Calculated properties

Calculations on vacancy-assisted Zn migration in niobium carbide (space group No. 225) (replacing niobium, with a niobium-site vacancy as its partner) with optB86b-vdW on r2SCAN geometries (remark: the same calculation in r2SCAN missed its lab check) yield an activation energy of diffusion at a fixed vacancy concentration of 4.43 eV.
Calculations on polar orthorhombic (Pca21) ZrO2 with Mg on 6.25% of the cation sites and Ta on 12.5% of the cation sites (stress-free, one quasi-random Zr26Ta4Mg2O64 cell, single domain, axis 1 the long one and 3 along the polarization as counted from fluorite) with HSE (remark: not checked against measurements) yield an elastic constant C11 of 297 GPa, an elastic constant C22 of 385 GPa, an elastic constant C33 of 381 GPa, an elastic constant C23 of 121 GPa, an elastic constant C13 of 76 GPa and an elastic constant C12 of 112 GPa.
Calculations on Lu on Hf's site next to Sc on Hf's site in monoclinic HfO2 (space group P21/c) (charge -1, spin 1/2, about C1 symmetry, nucleus: O with 2 Hf at 2.03 to 2.12 Å and 1 Sc at 2.06 Å, 2.73 Å from the atom with the most spin) with HSE (remark: this charge is never the stable one) yield an isotropic ¹⁷O hyperfine coupling a of -10.7 MHz, an axial ¹⁷O hyperfine coupling b (A∥ = a + 2b) of -9.70 MHz, a quadrupole coupling eQVzz/h of ¹⁷O of -1.06 MHz, a field-gradient asymmetry η of 0.60, a net spin on the atom (in its Voronoi cell) of 0.056 electrons and a net s spin on the atom (in its PAW sphere) of 0.002 electrons.
With r2SCAN+rVV10, we obtain for the reaction Al-O-H* + SiH(NMe2)3 → Al-O-SiH(NMe2)2* + HNMe2 (next cycle's ligand exchange; following O-H* + AlMe3 → O-AlMe2* + CH4 and then O-AlMe2* + H2O → O-AlMe(OH)* + CH4 and then O-AlMe(OH)* + H2O → O-Al(OH)2* + CH4; the grafted Al is bonded to one O and one OH of the surface) on α-cristobalite SiO2(101) at a hydroxyl coverage of 4.9 nm⁻² (one OH per silanol Si) (periodic cell with a 1.63 nm² cross section) (remark: the saddle covers only part of the step; the starting surface has a lower form) a change in the cell's outward dipole (at the transition state, from the surface before the step) of 0.20 e Å.
With r2SCAN+rVV10, we obtain for SiH3(NiPr2) adsorbed on bare hexagonal La2O3(0001) (coverage 0.83 per nm², intact) a shortest bond from adsorbate H to surface La of 2.53 Å, a shortest bond from adsorbate Si to surface O of 1.71 Å, a largest change in Si-H bond length on adsorption of 0.118 Å, a largest change in Si-N bond length on adsorption of 0.037 Å and a largest change in C-N bond length on adsorption of 0.011 Å.
Calculations on interstitial H near the Al2O3/In0.5Ga0.5As(110) interface (8.0 Å into the In0.5Ga0.5As from interface 2, the lower (110) face of In0.5Ga0.5As against Al2O3, bonded to 1 As at charge +1, bonded to 1 Ga at charge -1, Fermi level at the VBM of In0.5Ga0.5As, against H2 molecules) with HSE (remark: one site in one model; not checked against measurements) yield a formation energy (charge +1) of 0.68 eV, a formation energy (charge 0) of 1.75 eV and a formation energy (charge -1) of 2.09 eV.
With GGA-PBEsol, we obtain for interstitial As in indium gallium zinc oxide (space group No. 160) (ordered structure, +3 charge state) (remark: its small supercell probably lowers the symmetry; rough, as an atom is too loosely held to be harmonic) a stretching force constant between As and O (the 3 nearest O) of 10.2 eV/Å², a stretching force constant between As and Zn (the 3 nearest Zn) of 5.8 eV/Å² and a stretching force constant between As and O (the 4th nearest O) of 0.3 eV/Å².
Calculations on an ordered alloy with S on 1 of 16 Si sites in silicon (space group No. 227) (R3m Si15S cell, zero net charge, [111] tensile loading, transverse and shear stresses relaxed) with r²SCAN (remark: the cell distorts with no load, and only one orientation of that was followed; a metastable form, as the cell has a lower one with no load) yield a transverse strain (perpendicular to the load and to [1-10], at 15% tensile strain) of -2.0 %, a transverse strain (perpendicular to the load and to [1-10], at 16.5% tensile strain) of -2.0 %, a transverse strain (perpendicular to the load and to [1-10], at 17.5% tensile strain) of -2.1 %, a transverse strain (perpendicular to the load and to [1-10], at 18.8% tensile strain) of -2.0 % and a transverse strain (perpendicular to the load and to [1-10], at 20% tensile strain) of -2.0 %.